DFT results

* wurtzite-structure ZnO alloyed with Mg at 50% cation-site occupancy, Mg atoms filling entire columns along c, Zn24Mg24O48 cell at its equilibrium lattice parameters: r2SCAN+rVV10 volume per cation site 23.44 Å^3, c/a axial ratio 1.581, ū (cell-averaged internal parameter) 0.3853
* bare C54-TiSi2(001), etch step NF3(g) → 3 F (each on 1 Ti) + N (on 2 Si and 1 Ti) (NF3 breaking its N-F bond), 1.57 nm² slab cell: r2SCAN+rVV10 (remark: not checked against measurements; the surface is metastable, as it has a lower form) adsorption energy before reaction (negative if bound) -0.56 eV
* CN adsorbed on Ir(111) precovered with 7.8 CH per nm², 1.03 nm² cell: rev-vdW-DF2 (remark: this method missed its lab check on clean surfaces) formation energy (gas-phase references: CH4, NH3, H2) 2.30 eV, E_ads − E_ads(clean surface), positive if weaker -0.10 eV
* Si–O bond cleavage in Si(OH)F2-OSi(OH)3 (a cluster model of SiO2) by HF in aqueous solution, with 3 extra explicit water molecules and 1 M etchant, via an associative route: LC-ωPBE-D3(BJ)/SMD//B3LYP-D4 (remark: this method missed its lab check) ΔG of the reactant complex vs. separated reactants (25 °C) 7.7 kJ/mol, ΔG‡(TS1) vs. separated reactants (Si–F formation, 25 °C) 35.3 kJ/mol, Gibbs free energy of the first intermediate (adduct) relative to the separated reactants at 25 °C 8.6 kJ/mol, Gibbs energy ΔG of transition state 2 (transfer of hydrogen) relative to the infinitely separated reactants at 25 °C 30.9 kJ/mol, second-intermediate free energy referenced to the free reactants (adduct, 25 °C) 29.9 kJ/mol, ΔGPC relative to isolated reactants (T = 25 °C) 20.8 kJ/mol
* wurtzite GaN containing 33.3 at.% yttrium relative to total cations, (0001) film, εxx = εyy = -1%, single SQS cell (Ga32Y16N48): r²SCAN (remark: not checked against measurements) lattice constant a 3.371 angstrom, c-axis lattice parameter 5.371 angstrom
* gas-phase dissociation ZnEt2(NMe3) → ZnEt2 + NMe3: B2GP-PLYP-D3(BJ)//ωB97X-D3(BJ) (remark: not checked against measurements) bond dissociation energy at 0 K 0.46 eV
* alpha-quartz SiO2, Ga substitutional on Si adjacent to an interstitial H atom, charge +1, spin 1/2, about C1 symmetry, nucleus: O with 1 Si at 1.70 Å and 1 Ga at 1.91 Å, with the most spin: HSE (remark: HSE06, which gave the structure, may spread the hole too far) atomic p spin population ρp (PAW sphere) 0.643 electrons
* polar orthorhombic (Pca21) HfO2, (101) film at 0% biaxial strain, lowest unconstrained path found for polarization reversal in 32 formula units: r2SCAN+rVV10 (remark: not checked against measurements) ferroelectric switching barrier 61.2 meV per formula unit